Computed values

HSE06 with spin-orbit coupling run on orthorhombic strontium lutetium oxide SrLu2O4 in #63 finished: HSE06 lowest direct band gap minus fundamental band gap, both including spin–orbit coupling = 0.12 eV
HSE06 with spin-orbit coupling run on triclinic ruthenium phosphide RuP3 in #2 finished: HSE06 lowest direct band gap minus fundamental band gap, both including spin–orbit coupling = 0.18 eV
HSE06 with spin-orbit coupling run on Na2InSb in Fm-3m finished: HSE06 lowest direct band gap minus fundamental band gap, both including spin–orbit coupling = 0.00 eV